substitutionally Ce-doped Zn2SnO4 (P4122) (12.5% of Sn sites, 1.5×10²¹ cm⁻³), neutral dopants arranged periodically, fixed undoped r2SCAN cell, without spin-orbit interaction
functional: r²SCAN
remark: not checked against measurements
dopant scattering potential for electrons (rms matrix element times cell volume, between states 0.81 Å⁻¹ apart and 1.69 eV from the band edge): 35 eV Å³

α-Ga2O3 (R-3c) with Al on 3.12% of the Ga sites (1.3×10²¹ cm⁻³), periodic array of neutral dopants, at the undoped r2SCAN lattice, no spin-orbit coupling
functional: LAK on r2SCAN geometries
remark: not checked against measurements
dopant scattering potential for electrons (rms matrix element times cell volume, between states 0.70 Å⁻¹ apart and 1.31 eV from the band edge): 27 eV Å³

AlAs:O (F-43m, N_O = 3.4×10²⁰ cm⁻³, 1.56% of As sites), neutral dopants in a periodic supercell, lattice constants fixed at the undoped r2SCAN values, 3m site symmetry, without SOC
functional: r²SCAN
remark: not checked against measurements
dopant scattering potential for electrons (rms matrix element times cell volume, between states 1.11 Å⁻¹ apart and 0.00 eV from the band edge): 95 eV Å³

2H-MoS2 (P63/mmc) containing 2.3×10²¹ cm⁻³ substitutional O_S defects (6.25% of S sites), periodically doped bulk layered solid, neutral dopants, cell held at the pristine r2SCAN+rVV10 size and shape, no spin-orbit interaction
functional: HSE06 on r2SCAN+rVV10 geometries
remark: not checked against measurements
dopant scattering potential for electrons (rms matrix element times cell volume, between states 1.14 Å⁻¹ apart and 0.02 eV from the band edge): 16 eV Å³

Se-substituted InN (P63mc, N-site dopant fraction 2.78%, dopant density 8.9×10²⁰ cm⁻³), neutral dopants arranged periodically, fixed undoped r2SCAN cell, without spin-orbit interaction
functional: TASK on r2SCAN geometries
remark: not checked against measurements
dopant scattering potential for electrons (rms matrix element times cell volume, between states 0.55 Å⁻¹ apart and 1.44 eV from the band edge): 43 eV Å³

Si3Ge (P-4m2) with P on 0.521% of the Si sites (1.9×10²⁰ cm⁻³), ordered alloy, periodic array of neutral dopants, site beside 4 Si, at the undoped r2SCAN lattice, site symmetry -42m, no spin-orbit coupling
functional: LAK on r2SCAN geometries
remark: not checked against measurements; another form is close in energy, and other methods may prefer it
dopant scattering potential for electrons (rms matrix element times cell volume, between states 0.40 Å⁻¹ apart and 0.20 eV from the band edge): 24 eV Å³

GaP:O (F-43m, N_O = 7.7×10²⁰ cm⁻³, 3.12% of P sites), neutral dopants arranged periodically, fixed undoped r2SCAN cell, without spin-orbit interaction
functional: r²SCAN
remark: not checked against measurements
dopant scattering potential for electrons (rms matrix element times cell volume, between states 1.15 Å⁻¹ apart and 0.03 eV from the band edge): 28 eV Å³

heavily Si-doped GaAlAs2 (P-4m2) with 6.25% substitution on the Ga sublattice (6.8×10²⁰ cm⁻³), periodically doped ordered alloy, neutral impurities, r2SCAN cell parameters from before doping, excluding SOC
functional: HSE06 on r2SCAN geometries
remark: not checked against measurements
dopant scattering potential for electrons (rms matrix element times cell volume, between states 1.11 Å⁻¹ apart and 0.00 eV from the band edge): 110 eV Å³

P-substituted ZnO (P63mc, Zn-site dopant fraction 1.39%, dopant density 5.9×10²⁰ cm⁻³), neutral dopants in a periodic supercell, lattice constants fixed at the undoped r2SCAN values, 3m site symmetry, without SOC
functional: LAK on r2SCAN geometries
remark: not checked against measurements
dopant scattering potential for electrons (rms matrix element times cell volume, between states 0.40 Å⁻¹ apart and 0.54 eV from the band edge): 160 eV Å³

c-BN:Se (F-43m) with Se_N on 1.56% of N sites, 1.3×10²¹ cm⁻³, neutral dopants arranged periodically, fixed undoped r2SCAN cell, without spin-orbit interaction
functional: HSE06 on r2SCAN geometries
remark: not checked against measurements
dopant scattering potential for electrons (rms matrix element times cell volume, between states 1.74 Å⁻¹ apart and 0.00 eV from the band edge): 54 eV Å³

ZnSe:I (F-43m, N_I = 3.4×10²⁰ cm⁻³, 1.56% of Se sites), neutral dopants arranged periodically, fixed undoped r2SCAN cell, without spin-orbit interaction
functional: r²SCAN
remark: not checked against measurements
dopant scattering potential for electrons (rms matrix element times cell volume, between states 0.48 Å⁻¹ apart and 0.94 eV from the band edge): 26 eV Å³

Al_Zn-doped MgZnO2 (Pmc21) at 6.25% site fraction, 1.3×10²¹ Al/cm³, periodically doped ordered alloy, neutral impurities, r2SCAN cell parameters from before doping, excluding SOC
functional: r²SCAN
remark: not checked against measurements
dopant scattering potential for electrons (rms matrix element times cell volume, between states 0.74 Å⁻¹ apart and 1.26 eV from the band edge): 15 eV Å³